| Crystal | System | Method | Remark | log10 of the site-normalized backward rate constant in s⁻¹ at unit coverages, 300 °C |
|---|---|---|---|---|
| reaction HI* → H* + I* on Ru(0001) precovered with 1.3 dmpd per nm² | 1.59 nm² cell, dmpd: 2,4-dimethylpentadienyl | harmonic transition-state theory on RPBE//rev-vdW-DF2 | the saddle is mainly another motion than the bond's breaking | -7.5 |
| fragmentation of surface-bound CH2CH(CH2)NC(CH2)NC(CH2)CH2 into CH2C(CH2)NC(CH2)N and CH2CHCH2 adsorbates on NiSi(010) (Ni and Si in the terminating layer, unit cell edges b < a < c) | - | harmonic transition-state theory on optB88-vdW//rev-vdW-DF2 | the same calculation in rev-vdW-DF2 missed its lab check on barriers; the surface itself rearranges | 6.1 |
| the reaction HCHO* → CH2* + O* on Ir(111) precovered with 1.9 (EtCp) per nm² | 1.61 nm² cell | harmonic transition-state theory on RPBE//rev-vdW-DF2 | an adsorbed state may be short-lived | 0.5 |
| decomposition SiH3SiH2SiH2* → SiH3SiH2* + SiH2* on MoSi2(110) (tetragonal, Mo/Si-terminated) | - | harmonic transition-state theory on RPBE//rev-vdW-DF2 | an adsorbate has partly split | 7.7 |
| the reaction N2H4* → NH2NH* + H* on Mo(321) precovered with 10.8 F per nm² | 1.11 nm² cell | harmonic transition-state theory on rev-vdW-DF2 | this method missed its lab check on clean surfaces' barriers | 3.3 |
| the reaction RhF* → Rh* + F* on Rh(111) precovered with 11.9 Zn per nm² | 1.01 nm² cell | harmonic transition-state theory on rev-vdW-DF2 | this method missed its lab check on clean surfaces' barriers; the surface itself rearranges; the layer rearranges into a higher form than its reference, and a lower one may exist | 10.1 |
| dissociation of adsorbed SiH3Cl into adsorbed SiH2Cl and H on Co/Si-terminated CoSi(100) with 8.5 preadsorbed Cl atoms per nm² | slab cell with a surface area of 1.17 nm² | harmonic transition-state theory on r2SCAN+rVV10//rev-vdW-DF2 | the same calculation in rev-vdW-DF2 missed its lab check on clean surfaces' barriers; the surface itself rearranges; the layer rearranges into a higher form than its reference, and a lower one may exist; the slab's lower magnetic state isn't used | 9.0 |